Computed values

* NbTa6W2 (Immm, no. 71): WC (remark: doubtful: it includes the strain energy of another functional's geometry) mixing energy relative to NbW8 and NbTa8 in the I4/mmm structure -43.62 meV atom⁻¹